We ran RPBE//rev-vdW-DF2 on the step HCOOH* + O* → HCOO* + OH* on Mo(110) with a preadsorbed O coverage of 10.7 nm⁻² (1.12 nm² surface supercell) (remark: the layer has a lower arrangement that the search missed) and found that its reverse activation barrier from the separately adsorbed products is 0.69 eV and its energy of the transition state less that on the clean surface, both relative to the gas is 0.95 eV.
We ran r2SCAN+rVV10 on a 6-atom Ir cluster on α-cristobalite SiO2(101) with 4.9 NH2 per nm² (lowest form found, unreacted with the surface) (remark: this method missed its lab check; may include a change of the surface itself; rests on an intact structure that is metastable against reacting with the surface; the surface is metastable, as it has a lower form) and found that its energy to detach one atom as an isolated adatom is 2.47 eV and its energy to split into adsorbed clusters of 4 and 2 atoms is 3.68 eV.
We ran HSE06 on an arsenic substitutional on nitrogen (As$_{N}$) in w-AlN (charge +3, spin 1/2, about C1 symmetry, nucleus: N with 4 Al at 1.83 to 1.92 Å, 3.19 Å from the atom with the most spin, mean of 2 alike) and found that its net p spin on the atom (in its PAW sphere) is 0.056 electrons.
When an O atom (bonded to 3 In and 1 Zn; 3.80 Å from the defect) at an O vacancy (charge +2; the missing O was bonded to 3 In and 1 Zn; nearest metals In at 1.8 Å, Zn at 2.2 Å, In at 2.4 Å, In at 2.6 Å and Zn at 3.3 Å) in amorphous InGaZnO$_{4}$ cooled from the melt at 270 K/ps is calculated with HSE06 on r2SCAN geometries (remark: such values missed their lab check; a learned potential made the glass; includes a lasting rearrangement of the glass), the quadrupole coupling C_Q of ¹⁷O is 2.12 MHz.
When the aqueous-phase addition reaction [MoO$_{3}$(C$_{2}$H$_{3}$O$_{2}$)(OH)]²⁻ + C$_{2}$H$_{4}$O$_{2}$ → [MoO$_{3}$(C$_{2}$H$_{3}$O$_{2}$)$_{2}$(H$_{2}$O)]²⁻ (ligand, in any protonation state: acetate) is calculated with ωB97M-V/C-PCM//B3LYP-D4 with no outer waters (remark: not checked against measurements, and ωB97M-V/SMD's mean absolute error on binding constants is 8.1 log units), the log10 of the equilibrium constant at 25 °C is 2.5.
When hexagonal wurtzite ZnO with 4.17% anion-site Se doping (σ = 0, Zn$_{48}$O$_{46}$Se$_{2}$ supercell) is calculated with HSE06 (remark: not checked against measurements), the electromechanical coupling kt² is 6.6 %.
When an O atom (bonded to 4 In at 2.18 to 2.22 Å) in In$_{2}$O$_{3}$ in the amorphous phase (non-defective cell, melt-quench realization 1) is calculated with r2SCAN with semicore states (remark: such values missed their lab check; a learned potential made the glass; the sign means little, as η is near 1), the quadrupole coupling C_Q of ¹⁷O is -1.74 MHz.
When Hf on Ga's site near the interface of amorphous HfO2 on amorphous InGa3Zn2O8 (2.8 Å into the amorphous InGa3Zn2O8 from interface 1) is calculated with HSE06 (remark: one site in one model; shallow levels aren't counted; includes a wider rearrangement of the stack), the stable charge across the gap of amorphous InGa3Zn2O8 is 1 e.
When initially clean monoclinic ZrO$_{2}$($\bar{1}$11) with 3.0 HCl per nm² adsorbed (surface unit cell of 1.33 nm²) is calculated with r2SCAN+rVV10 (remark: from a provisional projection), the mean Cl-Zr ICOHP (added Cl bonded to 1 Zr) is -3.54 eV and the mean Cl-Zr bond order ICOBI (added Cl bonded to 1 Zr) is 0.57.
When a free pair of neutral germanium and hafnium atoms (in the lowest electronic state located) is calculated with scalar-relativistic r2SCAN, the energy of the next electron configuration found above the lowest (0.35 Å apart) is 0.35 eV, the energy of the next electron configuration found above the lowest (0.6 Å apart) is 0.08 eV, the energy of the next electron configuration found above the lowest (0.7 Å apart) is 0.04 eV, the energy of the next electron configuration found above the lowest (0.8 Å apart) is 0.81 eV, the energy of the next electron configuration found above the lowest (0.9 Å apart) is 0.74 eV and the energy of the next electron configuration found above the lowest (1 Å apart) is 0.39 eV.
We ran scalar-relativistic CCSD(T) on a free pair of neutral tin and platinum atoms (lowest electronic state found, unrestricted calculation) (remark: unlike r2SCAN's) and found that its net number of unpaired spins (1.4 Å apart) is 0.00.
We ran RPBE + harmonic transition-state theory on rescaled r2SCAN geometries and vibrations on boron interstitial migration in cubic W [Im$\bar{3}$m] (p(B$_{2}$H$_{6}$) = p(H$_{2}$) = 1 bar, assuming a dilute solution and no compound formation) (remark: the same calculation in r2SCAN missed its lab check on diffusivities) and found that its log10 of the permeability in atoms/(m s) (100 °C) is -20.7, its log10 of the permeability in atoms/(m s) (400 °C) is 0.8 and its log10 of the permeability in atoms/(m s) (800 °C) is 10.9.